Calculated properties

Within r²SCAN, orthorhombic Ti12HfIn3 (Imm2) is found to have a density of states within about 0.4 eV of the Fermi energy of 1.088 states/eV per atom and a formation energy referenced to the P63/mmc phases of Ti3In and Ti3Hf of 16.12 meV atom⁻¹.
orthorhombic Sc2Fe4SiGeC2 (Amm2) was studied in PBEsol, where its density of states within about 0.4 eV of the Fermi energy equals 0.870 states/eV per atom, its G_H equals 79.63 GPa, its Hill Young's modulus E_H equals 210.4 GPa, its highest phonon frequency at q = 0 for the cell used in the calculation equals 970.0 cm-1, its formation energy referenced to the Cmcm phases of ScFe2SiC and ScFe2GeC equals 0.234 meV atom⁻¹ and its Poisson's ratio from the Hill-averaged bulk and shear moduli equals 0.321.
The point defect Cu_Ta in cubic Ta (Im-3m) (substitution level 1/32) was studied in r²SCAN (remark: doubtful), where its density of states within about 0.4 eV of the Fermi energy equals 1.179 states/eV per atom.
Within PBEsol+D3(BJ), the point defect Cu_Au^{0} in hexagonal AuCu3 (P6_3/mmc) (24-atom host supercell) (remark: doubtful) is found to have a density of states within about 0.4 eV of the Fermi energy of 0.332 states/eV per atom.